Computed values

Task: estimate the r²SCAN+rVV10 with HSE06 band edges result for Au(100) on a Ba2SnO4(001) substrate (remark: this method failed a lab check: a barrier's change between two metals on one substrate).
Answer: electron barrier 2.47 eV and hole barrier 1.95 eV

Q: What does r²SCAN+rVV10 give for Pm-3m ScPd3(100) on Pnma PrScO3(101), fit 3?
A: The shortest distance across is 2.13 Å and the interface dipole is 2.30 eV.

Task: estimate the r²SCAN+rVV10 result for monoclinic Cd2Ge2As3N (C2) (partner: MgO(001), face: (0 0 1)).
Answer: work of adhesion to MgO(001) by r2SCAN+rVV10 0.45 J/m² and wetting ratio with MgO(001) by r2SCAN+rVV10 0.24

Q: What does HSE06 with r²SCAN's spin-orbit shift give for a WSeTe/PdSe2 heterobilayer?
A: The computed lower sheet's gap is 2.25 eV and the computed upper sheet's gap is 1.49 eV.

Q: What does r²SCAN+rVV10 with HSE06 band edges give for RbNdO2(10-14)/CuGaS2(110) (remark: 4f levels left out)?
A: The valence offset (film less substrate) is -0.636 eV and the conduction offset (film less substrate) is 1.97 eV.

Q: What does r²SCAN+rVV10 give for GdGaO3(100)/cubic CdSe(110)?
A: The work of separation is 0.600 J/m², the shortest distance across is 2.22 Å and the interface dipole is -0.720 eV.

Task: estimate the r²SCAN+rVV10 result for Fm-3m LaP(100) on P-62m CaAgAs(10-10).
Answer: work of separation 1.19 J/m², shortest distance across 2.60 Å and interface dipole -0.675 eV

Task: estimate the a dielectric-dependent hybrid + spin-orbit coupling result for the β-Al0.25Ga1.75O3/β-Al0.75Ga1.25O3 heterojunction, (001) orientation, at the in-plane lattice constant of β-Al0.75Ga1.25O3 (remark: this method failed a lab check: barrier for holes).
Answer: hole barrier from the first layer into the second 0.0584 eV

Task: estimate the r²SCAN+rVV10 result for I41/amd Sn(110) on P6/mmm LaCu2(10-10), fit 4.
Answer: work of separation 2.36 J/m², shortest distance across 2.60 Å and contact potential 0.410 eV

Task: estimate the an estimate of the branch point (r²SCAN) result for monoclinic Sr5Ga6O14 (P2_1/c).
Answer: height of the branch point above the valence-band top 2.92 eV

Task: estimate the r²SCAN+rVV10 with HSE06 band edges result for Sr3GeO(100)/t-HfO2(100), fit 2.
Answer: valence offset (film less substrate) 4.71 eV and conduction offset (film less substrate) -0.937 eV

Q: What does r²SCAN+rVV10 with HSE06 band edges give for NaHoS2(10-14)/Ag2BaSnSe4(100), fit 2 (remark: 4f levels left out)?
A: The valence offset (film less substrate) is -1.39 eV and the conduction offset (film less substrate) is 0.845 eV.

Q: What does r²SCAN+rVV10 give for hexagonal YSi2(10-10)/Bi2O2Se(103) (remark: this method failed a lab check: work of separation)?
A: The work of separation is 1.21 J/m².

Task: estimate the r²SCAN with HSE06 band edges result for a Be3Si gate electrode on amorphous HfO2 (remark: a learned potential made the glass; doubtful).
Answer: hole barrier 4.53 eV

Q: What does r²SCAN+rVV10 give for CrCl3(0001)/Si(111)?
A: The shortest distance across is 3.41 Å.

Task: estimate the r²SCAN+rVV10 result for Er(0001)/Lu(0001).
Answer: work of separation 2.81 J/m², shortest distance across 3.42 Å and contact potential -0.111 eV